Within DFT (PBEsol), Pb2Hg2STe3 (P3m1) (remark: without LO-TO splitting) is found to have a highest Γ-point phonon frequency of 162 cm^-1.
Zn12Fe (Im-3) was studied in PET-OMat-S (machine-learned potential) (remark: without LO-TO splitting), where its highest Γ-point phonon frequency equals 218 cm^-1.
Within PET-MAD-S 1.6 (machine-learned potential), In6AlAsP2Sb4 (Cm) (remark: without LO-TO splitting) is found to have a highest Γ-point phonon frequency of 376 cm^-1.
Within DFT-LDA, In3Fe2 (P-3m1) (remark: without LO-TO splitting) is found to have a highest Γ-point phonon frequency of 250 cm^-1.
SnSi5Ge6 (P3m1) was studied in GFN1-xTB (tight binding) (remark: without LO-TO splitting), where its highest Γ-point phonon frequency equals 447 cm^-1.
Li2GeSe3 (Cm) was studied in MACE-MPA-0 (machine-learned potential) (remark: without LO-TO splitting), where its highest Γ-point phonon frequency equals 451 cm^-1.
Within PET-OMat-S (machine-learned potential), Ir3Ru7 (P-6m2) (remark: without LO-TO splitting) is found to have a highest Γ-point phonon frequency of 260 cm^-1.
Within SOGGA, CdBeSe2 (I-42d) (remark: without LO-TO splitting) is found to have a highest Γ-point phonon frequency of 514 cm^-1.
Within EAM (force field), Ni7Pd (P-6m2) (remark: without LO-TO splitting) is found to have a highest Γ-point phonon frequency of 295 cm^-1.
Within rVV10, TiMoTaSe6 (P3m1) (remark: without LO-TO splitting) is found to have a highest Γ-point phonon frequency of 309 cm^-1.
Ni2CuAl5 (Imm2) was studied in SevenNet-l3i5 (machine-learned potential) (remark: without LO-TO splitting), where its highest Γ-point phonon frequency equals 391 cm^-1.
Within MACE-MPA-0 (machine-learned potential), ZnCdMg2S4 (P3m1) (remark: without LO-TO splitting) is found to have a highest Γ-point phonon frequency of 362 cm^-1.
indium germanate (P43212) was studied in DFT (PBEsol) (remark: without LO-TO splitting), where its highest Γ-point phonon frequency equals 876 cm^-1.
LiCu2Sc3 (P4/mmm) was studied in HSE06 hybrid DFT (remark: without LO-TO splitting), where its highest Γ-point phonon frequency equals 363 cm^-1.
Ga2MnPO8 (Cmmm) was studied in PET-OMat-S (machine-learned potential) (remark: without LO-TO splitting), where its highest Γ-point phonon frequency equals 777 cm^-1.
Within r2SCAN meta-GGA, WMoO6 (P4mm) (remark: without LO-TO splitting) is found to have a highest Γ-point phonon frequency of 1029 cm^-1.